DFT results

At the DFT (LDA) level, Sr2TiHfO6 [P4mm] shows a lowest ω_opt(Γ) (< 0 if imaginary) of -111.0 1/cm. At the DFT-PBEsol level, CuFeSe2 (copper iron diselenide) [R-3m] (starting from the C2/m structure) shows a D_calc of 7.276 g/cc, an avg. NN distance rNN of 2.504 angstrom, a length of lattice vector a of 3.421 angstrom, a c-axis lattice parameter of 18.73 angstrom and a shortest Cu–X distance (X any atom) of 2.546 angstrom. In the lab, CuFeSe2 (eskebornite, Pm-3m) shows a density of 5.35 g/cm³ (directly measured). According to DFT-PBE, YAuCu4 [F-43m] has an average DOS within approximately ±0.2 eV of the Fermi level of 0.562 states/eV per atom. At the PBE+D3(BJ) level, MoSeTe [P3m1] (+1.5% biaxial strain in the (0001) plane) shows a lattice strain perpendicular to the (0001) planes of -0.635 %. According to DFT (r2SCAN), La2Ag3Cu3Al4 [Amm2] (+1.6% uniaxial strain along [010], other dimensions held) has an average DOS within approximately ±0.4 eV of the Fermi level of 0.426 states/eV per atom, a total energy per atom referenced to zero strain of 2.125 meV atom⁻¹ and a uniaxial tensile stress (negative in compression) of 2.241 GPa. At the PET-OMat-S (machine-learned potential) level, MnFe2Ni3 [C2/m] (biaxially strained by -0.5% in the (100) plane) shows a volume per atom of 11.4 Å3/atom. According to SCAN, CrO (chromous oxide) [P42/mmc] (biaxially strained by -0.8% in the (001) plane) has a calculated Eg of 1.64 eV. According to DFT-PBEsol, RhPd2Ni [Pmm2] has a D_calc of 11.62 g/cc, an avg. NN distance rNN of 2.594 angstrom, a length of lattice vector a of 2.682 angstrom, a unit cell dimension b of 3.708 angstrom, a c-axis lattice parameter of 5.383 angstrom and an average of the 12 shortest interatomic distances from the Rh site of 2.653 angstrom.